Computed values

| crystal | space group | case | theory | remark | E$_{surf}$ [J/m^2] |
|---|---|---|---|---|---|
| Li2Mg | Cmcm | (100) surface, 9.8 Å film | PBEsol | doubtful: it includes the strain energy of another functional's geometry | 0.63 |
| trigonal SnPbGe$_{2}$(11-20) slab | P3m1 | 4.5 Å thick layer | PET-OMAD-S (machine-learned potential) | - | 0.61 |